* chalcopyrite CuBSe₂, tin substituting for copper, 1 in 8: AM05 (remark: doubtful: it includes the strain energy of another functional's geometry) substitution energy 3.08 eV
* Cd₃Zn₅S₅Se₃ [#6], bismuth substituting for selenium (next to 3 Cd and 1 Zn), 1 in 6: MACE-MPA-0 (machine-learned potential) substitution energy 2.27 eV
* Mg₂B [#12], phosphorus substituting for boron, 1 in 18: PET-OMAD-S (machine-learned potential) substitution energy 0.22 eV
* Mg3Ru2Ga3 [P-62m], Ni substituting for Ru, 1 in 6: DFT (PBEsol) substitution energy 0.01 eV
* half-Heusler VRuSb [#216], osmium substituting for ruthenium, 1 in 8: SCAN+rVV10 substitution energy 0.38 eV
* AgSbS [#62], oxygen substituting for sulfur, 1 in 8: DFT (PBEsol) substitution energy -0.42 eV
* γ-Mg₂GeO₄, silicon substituting for germanium, 1 in 8: PET-OMat-S (machine-learned potential) substitution energy -2.92 eV
* Mg₂Sc₂Ir₄B [#139], aluminum substituting for magnesium, 1 in 8: DFT (PBEsol) substitution energy -0.80 eV
* YbHg₂ [#191], scandium substituting for ytterbium, 1 in 12: hybrid DFT (HSE06) (remark: doubtful: it includes the strain energy of another functional's geometry) substitution energy 0.52 eV
* LiScPdSn [#216], thallium substituting for tin, 1 in 8: MACE-MPA-0 (machine-learned potential) substitution energy 1.11 eV
* ZrNi2Si2 [I4/mmm], Ir substituting for Si, 1 in 10: r2SCAN+rVV10+SOC substitution energy 1.91 eV
* SrSnS3 [R-3], Sb substituting for Sn, 1 in 6: hybrid DFT (HSE06) substitution energy 1.18 eV
* MgY₃O [#12], carbon substituting for oxygen, 1 in 7: MACE-MPA-0 (machine-learned potential) substitution energy 4.75 eV
* ScInGaN₃ [#9], yttrium substituting for scandium, 1 in 6: hybrid DFT (HSE06) substitution energy 0.59 eV
* Ga₃AlNP₃ [#25], indium substituting for gallium (site 3 of 3), 1 in 12: hybrid DFT (HSE06) (remark: doubtful: it includes the strain energy of another functional's geometry) substitution energy 0.79 eV
* Sc2AlSi2 [C2/m], Ge substituting for Si, 1 in 12: DFT (PBEsol) substitution energy 0.09 eV
* ZrSnS₄ [#4], vanadium substituting for zirconium, 1 in 4: WC (remark: doubtful: it includes the strain energy of another functional's geometry) substitution energy 2.84 eV
* SnS₂ [#166], scandium substituting for tin (site 2 of 2), 1 in 12: MS0 (remark: doubtful: it includes the strain energy of another functional's geometry) substitution energy -2.37 eV
* MgZrGa2 [P4/mmm], Si substituting for Ga, 1 in 16: r2SCAN+SOC substitution energy 0.51 eV
* KTl₄Br₅ [#71], selenium substituting for bromine (site 1 of 3), 1 in 15: DFT (r2SCAN) substitution energy 2.46 eV
* 2H-TaS₂ [#194], molybdenum substituting for tantalum, 1 in 8: rev-vdW-DF2 (remark: doubtful: it includes the strain energy of another functional's geometry) substitution energy 0.66 eV
* Rh2NiAl [Fm-3m], Cu substituting for Ni, 1 in 8: DFT (r2SCAN) (remark: doubtful) substitution energy -0.14 eV
* LaSc5Al4 [P4/mmm], Sr substituting for La, 1 in 4: DFT (PBEsol) substitution energy 0.93 eV
* MoPt₆Pd [#123], gold substituting for platinum (next to 4 Pd and 8 Pt), 1 in 24: hybrid DFT (HSE06) substitution energy 0.42 eV
* ZrSSe [#6], tantalum substituting for zirconium (next to 4 S and 2 Se), 1 in 8: HSE06+D3(BJ) (remark: doubtful: it includes the strain energy of another functional's geometry) substitution energy 2.42 eV
* Y₆SbP₂Se₃ [#2], arsenic substituting for phosphorus, 1 in 6: vdW-DF-C09 (remark: doubtful: it includes the strain energy of another functional's geometry) substitution energy 0.27 eV
* Bi4STe5 [P1], Sn substituting for Bi (site 4 of 4), 1 in 12: r2SCAN-L (remark: doubtful: it includes the strain energy of another functional's geometry) substitution energy 0.28 eV
* Sn₄S₃Se₅ [#156], phosphorus substituting for selenium (site 2 of 5), 1 in 15: SevenNet-l3i5+D3(BJ) (machine-learned potential) substitution energy 1.32 eV
* Ta2WMoSe8 [P-6m2], Sb substituting for Se (site 2 of 4), 1 in 32: HSE06+D3(BJ) (remark: doubtful: the cells may differ in a second way, such as a distortion that only some of them made, so their differences needn't come from the stated change) substitution energy 2.27 eV
* B-type Sc₂O₃ [#12], gold substituting for scandium (site 2 of 3), 1 in 12: DFT (r2SCAN) substitution energy 9.75 eV
* KScIn2Br6 [R3], Cd substituting for In (site 2 of 2), 1 in 6: hybrid DFT (HSE06) (remark: doubtful: it includes the strain energy of another functional's geometry) substitution energy 1.03 eV
* Cd₃SSeTe [#186], oxygen substituting for sulfur, 1 in 6: MACE-MPA-0 (machine-learned potential) substitution energy -0.30 eV